Simulation summary

initially bare (110)-oriented rutile TiO2 after replacement of 5.2 × 10¹⁴ O atoms/cm² with 2 Br per atom removed, 1.15 nm² slab cell
functional: r²SCAN+rVV10
remark: a rebuilt layer, which a real surface needn't reach; from a provisional projection; sensitive to the slab's thickness
mean ICOHP of the intact back bonds to O before the modification (lifted surface Ti bonded to 4 Br of the added atoms): -4.78 eV
mean ICOHP of the intact back bonds to O after the modification (lifted surface Ti bonded to 4 Br of the added atoms): -4.64 eV

hydroxylated m-ZrO2(001) at a bridging OH coverage of 7.5 nm⁻², surface Zr atom (bonded to 6 O, and to N of the adsorbate; 1.0 Å below the adsorbate-free surface's top heavy atom) beside the adsorbed product of the step O-H* + ZrCp(NMe2)3 → O-Zr(C5H5)(NMe2)2* + HNMe2, adsorption density 0.93 nm⁻²
functional: r²SCAN+rVV10
remark: the product may have lower forms
shortest bond length Zr-O: 2.03 Å
longest bond length Zr-O: 2.46 Å
bond length Zr-N (to the adsorbate): 2.49 Å

adsorbate-free NiAl(110), ordered monolayer of the carboxylic acid C19H38O2 (R-COOH → RCOO* + ½ H2, R = octadecyl), 4.33 molecules/nm², 1 per cell
functional: optB88-vdW on rev-vdW-DF2 geometries
remark: not checked against measurements; noisy by about 0.05 eV
work function of the uncoated surface: 4.89 eV

a-InGaZnO4 (6.9 OH/nm²), band of the antisymmetric Si-Cl stretch of Cl bonded to Si (3 modes per cell) at the reacting site before the step O-Si(SiCl3)Cl2* + H2O → O-Si(SiCl3)Cl(OH)* + HCl (earlier: Si2Cl6 binds at O-H and loses Cl as HCl; SiCl3 = trichlorosilyl), 1.2 nm² per periodic cell
functional: PBEsol
remark: one small patch, and a learned potential made the glass
mean length of the stretching bonds: 2.053 Å

free-standing Hf0.5Zr0.5O2 slab (parent phase: polar orthorhombic Pca21, orientation: (111), cation layers: 6), polar axis c, Hf and Zr in alternating planes, 1×2 cell, with 2 OH⁻ on the positive face and 2 H⁺ on the negative face, doped with 2 Y for Hf and 1 O vacancy per 91 Å² cell, dopants in the outermost cation layer at the negative face
functional: one-shot HSE06 on r²SCAN+rVV10 orbitals and geometries
remark: not checked against measurements; includes a lasting rearrangement of the host; sensitive to the arrangement of H; the k-mesh can miss a band edge
ionisation energy (polarization's positive face): 7.35 eV
ionisation energy (polarization's negative face): 6.19 eV
electron affinity (polarization's positive face): 2.19 eV
electron affinity (polarization's negative face): 1.03 eV
calculated band gap (counting any surface states): 5.16 eV

Al2O3/4H-SiC(0001) interface, O atom (bonded to 4 Al at 1.85 to 2.27 Å; 2.4 Å from the defect's centre; 2.2 Å into the amorphous Al2O3 from the interface at the C face (000-1) of 4H-SiC) at an O vacancy (charge +2; 2.1 Å into the amorphous Al2O3 from the interface at the C face (000-1) of 4H-SiC) in a stack
functional: r²SCAN ΔSCF on HSE06 geometries
remark: atoms' shifts narrowly missed their lab check; one small model of the interface; includes a wider rearrangement of the stack
core-level O 1s binding-energy shift (relative to the same atom without the defect): 1.61 eV

4H-silicon carbide [P6_3mc], S_C-V_C pair, 4H polytype, charge +1, spin 1/2, on the hexagonal site of C and the quasi-cubic site of C, about Cs symmetry, nucleus: Si with 4 C at 1.87 to 1.90 Å, 3.07 Å from the atom with the most spin, mean of 2 alike
functional: HSE06
net spin on the atom (in its Voronoi cell): 0.012 electrons
net s spin on the atom (in its PAW sphere): 0.001 electrons
net p spin on the atom (in its PAW sphere): 0.006 electrons
net d spin on the atom (in its PAW sphere): 0.004 electrons

C-type scandium oxide, Al_Sc-H_i pair, charge +1, on the Sc site with 6 O at 2.12 Å, atom: Sc with 6 O at 2.06 to 2.24 Å and 1 H at 2.18 Å, 2.2 Å from the defect
functional: r²SCAN
Bader charge of Sc (ground state): 2.05 e
change in the Bader charge of Sc (from the perfect crystal): -0.02 e

α-Al2O3 [R-3c], C on Al's site next to C on Al's site, charge +3, spin 1/2, about C1 symmetry, nucleus: O with 3 Al at 1.89 to 1.99 Å, with the most spin
functional: HSE06
net p spin on the atom (in its PAW sphere): 0.641 electrons

zinc-blende Si0.5Ge0.5 [F-43m], C_Si-V_Ge pair, atomically ordered alloy, net magnetization 1 μB/cell (q = -1), 0 μB/cell (q = -2)
functional: HISS
remark: the same atoms are lower as another defect; this method missed its lab check
transition level above valence band (-1/-2): 1.15 eV
transition level below conduction band (-1/-2): 0.20 eV

diamond cubic Si [Fd-3m], S on Si's site next to Sb on Si's site, net spin 0 μB at charge +1 and 1 μB at charge 0
functional: DD-r²SCAN
remark: it has rearranged away from the named sites; such values missed their lab check
relaxation energy (charge +1, from the geometry of charge 0): 0.04 eV
Huang Rhys factor (charge +1, from the geometry of charge 0): 1.2
effective phonon energy (charge +1, along the +1/0 configuration coordinate): 30 meV
relaxation energy (charge 0, from the geometry of charge +1): 0.03 eV
Huang Rhys factor (charge 0, from the geometry of charge +1): 1.1
effective phonon energy (charge 0, along the +1/0 configuration coordinate): 29 meV

indium gallium oxide (amorphous, 2 In per 1 Ga), Ga atom (bonded to 4 O; 3.69 Å from the defect) at interstitial H (charge -1; as H on metal; nearest metals In at 1.9 Å, In at 2.0 Å, In at 2.3 Å, Ga at 3.2 Å and In at 3.3 Å)
functional: r²SCAN
remark: not checked against measurements; a learned potential made the glass; usually not the lowest form at this charge; without the cell's charged background, about 0.2 eV higher per unit of positive charge; with the core hole its sign may differ
initial-state Ga 1s binding-energy shift (relative to its element's mean in the defect-free film): -0.17 eV
initial-state Ga 1s binding-energy shift (relative to the same atom without the defect): -0.13 eV

cassiterite (tin dioxide), Al_Sn-Nb_Sn pair, charge +1, spin 1/2, about Cs symmetry, nucleus: Sn with 6 O at 2.07 to 2.08 Å, 4.61 Å from the atom with the most spin
functional: PBEsol on HSE06 geometries
net spin on the atom (in its Voronoi cell): -0.001 electrons

Si-doped GaP (F-43m, 6.25% of Ga sites substituted, 1.5×10²¹ cm⁻³), periodic dopants in charge state q = 0, undoped lattice parameters from r2SCAN, w/o SOC
functional: TASK on r²SCAN geometries
remark: the same calculation in HSE06 missed its lab check
optical effective mass (undoped host with as many electrons in rigid bands): 0.399 m_e
unscreened plasma energy (undoped host with as many electrons in rigid bands): 2.31 eV

beta-gallium oxide [C2/m], Cl_O-Li_Ga pair, charge -1, on the Ga site with 4 O at 1.84 to 1.87 Å and the O site with 3 Ga at 1.84 to 1.94 Å, atom: Li with 3 O at 1.81 to 1.85 Å and 1 Cl at 2.28 Å, part of the defect
functional: r²SCAN
Bader charge of Li (ground state): 0.84 e

reaction Ru(EtCp)2* → Ru(cyclo[C(CH2CH2)CHCHCHCH])(EtCp)* + H* on Al/Ru-terminated RuAl(110)
functional: harmonic transition-state theory on r²SCAN+rVV10//rev-vdW-DF2
remark: the same calculation in rev-vdW-DF2 missed its lab check on barriers; the slab's lower magnetic state isn't used
log10 of the forward rate constant in s⁻¹ (200 °C): 6.3
log10 of the forward rate constant in s⁻¹ (300 °C): 7.4
log10 of the forward rate constant in s⁻¹ (400 °C): 8.1
log10 of the reaction probability per collision from the gas (300 °C): 0.0

Mg_Al substitution in the Mo(110)/amorphous Al2O3/Mo(110) sandwich containing 6.2 extra O per nm², amorphous Al2O3 region, 9.4 Å away from the last atomic plane of the electrode at interface 2, bonded to 4×O, 8.9×10¹³ cm⁻²
functional: r²SCAN
remark: one site in one model
charge state at the electrode's Fermi level: -1 e
number of Bader electrons that the electrode gains from the defect: -0.45
Bader charge of the Mg atom: 1.74 e
length of the Mg atom's shortest bond, to O: 1.850 Å

one adsorbed Mo atom on a (111)-oriented Al substrate compressed by 1.5% along both in-plane directions
functional: transition-state theory on RPBE with r²SCAN+rVV10's prefactor
remark: not checked against measurements; functionals disagree on its spin; the prefactor is assumed, and may be tenfold off
rate per path of exchange with a surface atom (25 °C): 7400 s⁻¹
rate per path of exchange with a surface atom (100 °C): 410000 s⁻¹
rate per path of exchange with a surface atom (250 °C): 3.9e+07 s⁻¹
rate per path of exchange with a surface atom (400 °C): 4.9e+08 s⁻¹

amorphous In-Ga-Zn oxide (In:Ga:Zn = 1:2:1), O atom (bonded to 2 In, 1 Ga and 1 Zn; 3.98 Å from the defect) at interstitial H (charge +1; as a hydroxyl; nearest metals Zn at 2.3 Å, In at 2.4 Å, Ga at 2.6 Å, In at 2.6 Å and Ga at 2.8 Å)
functional: HSE06 on r²SCAN geometries
remark: such values missed their lab check; a learned potential made the glass; the sign means little, as η is near 1
quadrupole coupling C_Q of ¹⁷O: -2.77 MHz

Al2O3/As-terminated In0.5Ga0.5As(001), As atom (bonded to 1 As at 2.49 Å, 1 Ga at 2.53 Å and 2 In at 2.67 Å; 2.4 Å from the defect's centre; 6.9 Å into the In0.5Ga0.5As from the interface) at a Ga vacancy (charge +1; 8.4 Å into the In0.5Ga0.5As from the interface) in a stack
functional: HSE06
remark: one small model of the interface; the alloy is an ordered stand-in; atoms move off their sites
intrinsic-atomic-orbital (IAO) charge of As (ground state): -0.10 e

zirconium disilicide (ZrSi2) [Cmcm], Ga_Si center, most favorable crystallographically distinct site, rich conditions limited only by the pure elements or spontaneous vacancies, no other intermetallics or compounds included
functional: optB86b-vdW on r²SCAN geometries
remark: not checked against measurements
solution energy (Zr-rich, Ga from bulk Ga): -1.09 eV
solution energy (Si-rich, Ga from bulk Ga): -0.08 eV

α-quartz GeO2 [P3121], Sb migration by the interstitial mechanism, path: the lowest for long-range travel along one line, charge +3
functional: HSE06
remark: a rival form or path lies close; not checked against measurements
lowest principal value of the saddle's elastic dipole less the ground state's orientation average (positive if it expands the crystal): -2.7 eV
middle principal value of the saddle's elastic dipole less the ground state's orientation average (positive if it expands the crystal): 1.7 eV
highest principal value of the saddle's elastic dipole less the ground state's orientation average (positive if it expands the crystal): 3.2 eV

reaction Ru(MeCp)2* → Ru(MeCp)* + (MeCp)* on Ru(0001) precovered with 7.5 NH per nm², slab cell with a surface area of 1.59 nm²
functional: optB88-vdW//rev-vdW-DF2
remark: the same calculation in rev-vdW-DF2 missed its lab check on clean surfaces' barriers; the layer has a lower arrangement that the search missed; DFT didn't follow the whole path
activation barrier from the adsorbed reactant: 2.20 eV
energy of the transition state relative to the gas-phase reactant: 1.06 eV

gaseous ZrF(NH2), name: amidofluorozirconium
functional: binary-encounter-Bethe (BEB) theory on G0W0 levels//ωB97X-D3(BJ)
remark: not checked against measurements; a ground state's spin is unsure
peak total electron-impact ionization cross section: 9.81 Å²
electron energy at the peak of the ionization cross section: 72 eV

the reaction N2H4* → 2 NH2* on Rh(111) precovered with 11.9 F per nm², 1.01 nm² cell
functional: harmonic transition-state theory on rev-vdW-DF2
remark: this method missed its lab check on clean surfaces' barriers; the layer rearranges into a higher form than its reference, and a lower one may exist
log10 of the backward rate constant in s⁻¹ (300 °C, per site at unit coverages): 1.4

homogeneous gas reaction ReCl5 + SiCl3 → ReCl4 + SiCl4 (abstraction route)
functional: ωB97M-V//ωB97X-D3(BJ)
remark: this method missed its lab check on transition metals' reaction enthalpies; strong spin-orbit coupling is left out
reaction enthalpy at 298 K: -215.8 kJ/mol
Gibbs energy of reaction at 100 °C and 1 bar: -213.7 kJ/mol
Gibbs energy of reaction at 200 °C and 1 bar: -212.4 kJ/mol
Gibbs energy of reaction at 300 °C and 1 bar: -211.0 kJ/mol
Gibbs energy of reaction at 400 °C and 1 bar: -209.5 kJ/mol

the reaction MoCp2Cl2* → MoCpCl2* + (Cp)* on Mo(110) precovered with 9.1 CO per nm², 1.75 nm² cell
functional: harmonic transition-state theory on RPBE//rev-vdW-DF2
remark: an adsorbed state may be short-lived; the barrier may be far too high, as the path may not begin at the reactant's lowest pose; no saddle, and the path may rise further; may be too fast, as any rise to the separated fragments isn't counted; the reactant is unbound in this method, so this means little
log10 of the forward rate constant in s⁻¹ (200 °C): 7.4
log10 of the forward rate constant in s⁻¹ (300 °C): 8.6
log10 of the forward rate constant in s⁻¹ (400 °C): 9.5

P21/c HfO2 with 3.12% of the cations replaced by Mg and 6.25% by Nb, fully relaxed, single Hf29Nb2MgO64 SQS
functional: LDA
remark: not checked against measurements
calculated band gap (counting any defect levels): 3.04 eV

reaction Al(N(CH3)2)* → Al* + N(CH3)2* on Al/Cu-terminated η2-CuAl(001) (axes b < c < a)
functional: RPBE//rev-vdW-DF2
activation barrier from the adsorbed reactant: 0.81 eV

non-crystalline In–Ga–Zn oxide with [In]:[Ga]:[Zn] = 1:3:2, Zn atom (neighbours O at 1.93, 2.04, 2.04 and 2.13 Å; nearest metal In at 2.97 Å; 3.3 Å from the defect) at an O vacancy holding one H (charge 0; as H on metal; the missing O was bonded to 1 In and 2 Ga; nearest metals Ga at 1.8 Å, Ga at 2.0 Å, In at 2.4 Å, Zn at 3.3 Å and In at 3.6 Å)
functional: LAK on r²SCAN geometries
remark: a learned potential made the glass; this form is never the stable one in HSE06
net s spin on the atom (in its PAW sphere): 0.005 electrons
net p spin on the atom (in its PAW sphere): 0.001 electrons
net d spin on the atom (in its PAW sphere): 0.004 electrons

reaction Ir(CH2CHCHCH2)(Cp)* → Ir(Cp)* + CH2CHCHCH2* on Ir(211) precovered with 1.6 (Cp) per nm², slab cell with a surface area of 1.82 nm²
functional: harmonic transition-state theory on optB88-vdW//rev-vdW-DF2
remark: the same calculation in rev-vdW-DF2 missed its lab check on clean surfaces' barriers; the barrier may be too high, as the path starts above the reactants' lowest state; may be too fast, as any rise to the separated fragments isn't counted
log10 of the forward rate constant in s⁻¹ (200 °C): 4.5
log10 of the forward rate constant in s⁻¹ (300 °C): 5.9
log10 of the forward rate constant in s⁻¹ (400 °C): 6.9
log10 of the reaction probability per collision from the gas (300 °C, if the layer doesn't block it): 0.0

m-HfO2(-111) surface, modified from bare by replacing O with 2 F (1.5 nm⁻²), recoil ejection of HfF from the surface, outward-normal kick to the whole HfF group incl. shared ligands, 6 Hf-O and 1 F-Hf bonds to the surface, Hf 1.93 Å below the highest atom, 1.31 nm² cell, 0 K, one trajectory, 25.41 eV recoil
functional: r²SCAN molecular dynamics
gain in potential energy (at 10.3 fs): 1.66 eV
gain in potential energy (at 21.68 fs): 3.72 eV
gain in potential energy (at 33.74 fs): 5.38 eV
gain in potential energy (at 46.84 fs): 7.41 eV
gain in potential energy (at 59.18 fs): 8.29 eV
gain in potential energy (at 73.9 fs): 9.29 eV